Computed values

With DFT-PBEsol, we obtain for orthorhombic Pb3 Ru5 (space group Cmmm, No. 65) a bulk modulus of 186 GPa.